When palladium monosilicide (P4/nmm) is calculated with PBEsol, the phonon-limited basal-plane resistivity at 300 K is 14.12 micro-ohm cm, the e-ph resistivity at 300 K (I ∥ c) is 8.680 micro-ohm cm, the EPC constant λ is 0.277 and the electronic MFP λe (T = 300 K) is 13.65 nm. Experiment gives PdSi (Pnma) a resistivity of 20 μΩ cm.
When CdIn2GeSb2As2 (Fmm2) is calculated with HSE06, the volume per atom is 29.9 Å^3/atom.